First-principles data

Li2BaW2O8 (P321) was studied in an optimally tuned hybrid (PBE-based, with a spin-orbit correction), where its calculated excess of the least direct gap over the band gap, by the optimally tuned hybrid equals 0.11 eV. Within r2SCAN+U, Mn5O8 (C2/m) (remark: the magnetic order is undecided) is found to have a lead of parallel spins over the best other order of 1 meV per magnetic atom. LuB2C4 (Pm) was studied in r²SCAN, where its volume equals 9.7 Å³/atom. Sn2ClF7 (P-4m2) was studied in r2SCAN+rVV10, where its shear modulus equals 23 GPa and its Young's modulus equals 55 GPa.